DFT results

crystal	symmetry	method	computed E_gap [eV]
RbNa2Cd2F7	I4/mmm, #139	HSE06	5.39
Ir7Si	Fm-3m, #225	r2SCAN	0.00
Tl3AgF6	C2/m, #12	HSE06	3.51
CuCrTiS4	Pnma, #62	HSE06	1.03
Rb4MgBr6	R-3c, #167	HSE06	5.28
SrCaLa2Se4	P2/m, #10	HSE06	0.00
BiSc3S6	P21/m	HSE06	2.43
Ir3PdAl4	P4/mmm	r2SCAN	0.00
Cu2ZrSe2S	C2/m	HSE06	1.19
BaFePuO6	P-31c, #163	HSE06	2.72
SrLa4Te5	C2/m, #12	HSE06	0.00
C3H9AsN6O4	P-1, #2	HSE06	5.65
TeCl	C2/m	HSE06	1.52
HfPtGa5	P4/mmm, #123	r2SCAN	0.00
K3YNp2S6	C2/m	r2SCAN+rVV10	0.64
Th3As2N2	C2/m, #12	HSE06	0.95
Co5PtSe12	C2/m, #12	r2SCAN+rVV10	0.00
Ni4IrCu	C2/m, #12	HSE06	0.00
K3LaU2S6	C2/m	HSE06	0.83
TlCdGeBr5	C2/c, #15	r2SCAN+rVV10	2.54
Cs2CeBr2Cl4	I4/mmm, #139	HSE06	2.88
TlPb2NpO8	Cmmm, #65	HSE06	0.00
C6H8Cl2CuN4	P-1, #2	HSE06	3.35
Ag3VO4	Pmn21, #31	HSE06	2.10